Computed values

r2SCAN+rVV10 run on Th2IrBr2 (space group R-3m) finished: calculated band gap = 0.00 eV
r²SCAN run on YSc2Sn (space group P4/mmm) finished: states at the Fermi level per eV per atom of its element (Y 4d) = 0.67, states at the Fermi level per eV per atom of its element (Sc 3d) = 0.72, states at the Fermi level per eV per atom of its element (Sn 5s) = 0.005, states at the Fermi level per eV per atom of its element (Sn 5p) = 0.17
r2SCAN+rVV10 run on Bi3AsTe3 (space group P2_1/m) finished: shear modulus = 18.3 GPa, Young's modulus = 45.3 GPa, Poisson ratio = 0.24, density = 7.70 g/cm³, hydrostatic bulk modulus = 27.2 GPa, universal anisotropy index = 1.1
r²SCAN run on BaYF5 (space group P21/m) finished: mean Bader basin volume (Ba) = 23.3 Å³, mean Bader basin volume (Y) = 12.3 Å³, mean Bader basin volume (F) = 15.6 Å³
r²SCAN run on Sr2Ni3CuGe4 (space group P-4m2) finished: bulk modulus = 92 GPa
r2SCAN+rVV10 run on Y8BTe4S3 (space group R-3m) finished: interband ε2 (0.5 eV) = 25, interband ε2 (0.75 eV) = 17, interband ε2 (1 eV) = 14, interband ε2 (1.25 eV) = 7.1, interband ε2 (1.5 eV) = 8.3, interband ε2 (2 eV) = 8.9
r2SCAN+rVV10 run on LaPdBi (space group P6_3/mmc) finished: energy of formation = -1.03 eV per atom
r²SCAN run on LiDy2CuO2Se2 (space group P-4m2) finished: distance to the next valence band = 0.00 eV
r²SCAN run on Zr2FeAg (space group P4/mmm) finished: electrons per atom (filled shells, Zr 4d) = 3.1, band centre from the Fermi level (filled shells, Zr 4d) = -2.02 eV, electrons per atom (filled shells, Fe 3d) = 6.8, band centre from the Fermi level (filled shells, Fe 3d) = -1.97 eV, electrons per atom (filled shells, Ag 4d) = 9.7, band centre from the Fermi level (filled shells, Ag 4d) = -5.38 eV
r²SCAN run on TaAg2Au8 (space group Immm) finished: unscreened plasma energy of free electrons = 3.66 eV, least unscreened plasma energy over polarisations = 3.28 eV, plasmonic quality −ε1/ε2 at 633 nm = 0.08, sunlight absorbed by an opaque piece = 38 %, daylight through a 10 nm film = 18 %, width of hyperbolic range = 0.00 eV
r2SCAN+rVV10 run on C4H6O2N2 (space group Pc) finished: energy of formation = -0.33 eV per atom
r²SCAN run on UFe2Si2 (space group I4/mmm) finished: volume = 15.6 Å³ per atom
r2SCAN+U run on K4Pu2Br9 (space group P-3c1) finished: energy above hull = 4 meV/atom, density = 3.84 g/cm³
r²SCAN run on V6Zn2C (space group P-62m) finished: interband ε2 (0.5 eV) = 51, interband ε2 (0.75 eV) = 46, interband ε2 (1 eV) = 43, interband ε2 (1.25 eV) = 42, interband ε2 (1.5 eV) = 37, interband ε2 (2 eV) = 27
r2SCAN+rVV10 run on BaAsN (space group C2/m) finished: states at the Fermi level = 0.49 per eV per atom
r²SCAN run on Cu2Au3Zn2 (space group C2/m) finished: states at the Fermi level = 0.28 per eV per atom